Simulation summary

| formula | space group | case | functional | result |
|---|---|---|---|---|
| diamond cubic Si | - | complex of interstitial H and a substitutional Pd atom, charge +1, Cs symmetry | HSE06 at r²SCAN's lattice | d(H–Si) at the defect (64-atom host supercell, 1 k-point) 1.608 Å |
| 4H-SiC | P63mc | vacancy of C next to interstitial H, 4H polytype, charge 0, Cs symmetry | r2SCAN | smallest bond length r(H–Si) at the defect centre (96-site cell, one-point Brillouin-zone sampling) 1.607 Å; total spin moment m$_{spin}$ 1 Bohr magnetons |
| alpha-quartz SiO2 | P3221 | Zr on Si's site next to interstitial H, charge -1, C1 symmetry | r2SCAN | d(H–Si) at the defect (72-atom host supercell, 1 k-point) 1.723 Å; total spin moment m$_{spin}$ 0 Bohr magnetons |
| zinc-blende GaAs | F-43m | Si on As's site next to interstitial H, charge 0, nearly C3v symmetry | RPBE at r²SCAN's lattice | d(H–Si) at the defect (64-atom host supercell, 1 k-point) 1.536 Å |